Q: What does DFT (r2SCAN) give for monoclinic YScO4 (Cm, no. 8)?
A: The formation enthalpy is -3.17 eV/atom.

Task: estimate the DFT (PBEsol) result for hexagonal VSe (P-6m2, no. 187).
Answer: bulk modulus K 152 GPa